Crystal & Space group & Functional & Remark & E_f [eV per atom] & measured \\
\hline
Al3BN2P2 & P-4m2 & DFT (PBEsol) & - & -0.77 & - \\
GaAl2N2Sb & P2_1 & DFT (PBEsol) & - & -0.56 & - \\
La2NiZn & Fm-3m & BLYP & - & -0.34 & - \\
SrMgCu2 & R3m & hybrid DFT (HSE06) & doubtful: it includes the strain energy of another functional's geometry & -0.02 & - \\
MoIr7 & Fm-3m & DFT (r2SCAN) & - & -0.13 & - \\
Pt3STe3Se2 & R3 & optB88-vdW & - & -0.33 & - \\
KAgO2 & C2/c & r2SCAN+D3(BJ) & - & -0.77 & - \\
CuNiGaAl & P4mm & SCAN & - & -0.40 & - \\
LuInB2O6 & R-3 & hybrid DFT (HSE06) & - & -2.71 & - \\
V3In & Pm-3n & BEEF-vdW & - & 0.19 & - \\
MoCoAl5 & P4/mmm & DFT (PBEsol) & - & -0.27 & - \\
MgAl2S4 & R-3m & r2SCAN+rVV10 & doubtful: it includes the strain energy of another functional's geometry & -1.43 & - \\
Zn4SnGeO8 & C2/m & hybrid DFT (HSE06) & - & -1.52 & - \\
BaZnAsF & P4/nmm & DFT (PBEsol) & - & -1.91 & - \\
ZnMoO4 & I4_1/a & optB86b-vdW & doubtful: it includes the strain energy of another functional's geometry & -1.91 & ZnMoO4 (P-1): formation enthalpy = -1.9687 eV/atom \\
MgCdHg2S4 & I-42m & SOGGA11 & - & -0.55 & - \\